Task: estimate the SevenNet-l3i5 (machine-learned potential) result for the (0001) surface of ZrCu3 [P63/mmc] (6.3 Å film).
Answer: specific surface energy 1.4 J/m2

Q: What does r²SCAN give for the (110) facet of LaYCu2 [Fm-3m] (film thickness 5.0 Å)?
A: The ⟨dNN⟩ is 2.770 Å, the distance between the top and bottom atomic planes of the slab is 3.320 Å and the shortest interatomic distance is 2.755 Å.

Task: estimate the HSE06 result for cubic gallium mononitride.
Answer: calculated maximum gap around the Fermi energy 3.009 eV and calculated highest occupied to lowest unoccupied eigenvalue gap 3.009 eV
When it is measured, the band gap is 3.27 eV (zincblende, direct).

Q: What does r²SCAN give for La_Sr (14-fold site) in Sr5Al6 [P-6m2] (site fraction 1/20)?
A: The density of states within about 0.4 eV of the Fermi energy is 0.537 states/eV per atom.

Task: estimate the LDA result for S_Se in Cd3Se2Te [Imm2] (site fraction 1/10) (remark: doubtful: it includes the strain energy of another functional's geometry).
Answer: energy of substitution -0.2 eV

Q: What does rMGGAC give for a slab model of the (10-10) surface of Y3Pt2AuZn3 (roughly 13 Å in thickness, outermost Y sites occupied by La)?
A: The work function φ is 2.6 eV.

Q: What does HSE06 give for Pb_Al in MgAu4Zn2Al [R-3m] (site fraction 1/4)?
A: The density of states within about 0.4 eV of the Fermi energy is 0.225 states/eV per atom.

Q: What does HSE06 give for the (010) facet of tungsten diarsenide [C2/m] (film thickness 4.9 Å) (remark: doubtful: it includes the strain energy of another functional's geometry)?
A: The specific surface energy is 1.6 J/m2.

Task: estimate the r²SCAN result for neutral O_i in caesium diuranate [C2/m] (33-atom supercell, elemental reference states) (remark: doubtful: it includes the strain energy of another functional's geometry).
Answer: formation enthalpy 0.9 eV

Q: What does r²SCAN+SOC give for the (10-10) facet of PtAg5 [P-62m] (film thickness 4.3 Å)?
A: The calculated band gap Eg is 0.0 eV.

Task: estimate the TM result for the (010) facet of In4GaP4Sb [Imm2] (film thickness 4.2 Å) (remark: doubtful: it includes the strain energy of another functional's geometry).
Answer: specific surface energy 0.5 J/m2

Q: What does Stillinger-Weber (force field) give for HgZn4SeTe4 [Cm]?
A: The cell volume per atom is 28 Å^3/atom.

Q: What does r²SCAN give for a neutral Au-on-Sn antisite (site 1 of 3) in AuSn4Sb3 [Pmn21] (32-atom cell)?
A: The density of states within about 0.4 eV of the Fermi energy is 0.201 states/eV per atom.

Task: estimate the r²SCAN result for the (10-10) facet of Cs2LiCrBr6 [P-3m1] (film thickness 6.4 Å).
Answer: electron affinity χ 3.6 eV

Task: estimate the r²SCAN result for NiAs-type IrSn.
Answer: density of states within about 0.4 eV of the Fermi energy 0.399 states/eV per atom

Task: estimate the PBEsol result for Ca4Zn3 [Fmmm].
Answer: cell volume per atom 27 Å^3/atom